DFT results

Calculations on a neutral Cu-on-Sb antisite in AgCuSbS4 [Imma] (28-atom cell, from the pure elements) with r²SCAN+D3(BJ) (remark: doubtful: it includes the strain energy of another functional's geometry) yield a defect formation energy of 1.50 eV.

With r2SCAN, we obtain for tetragonal Hf<sub>2</sub>FeIn (110) [P4/mmm] (4.3 Å slab) a surface energy of 1.50 J/m2.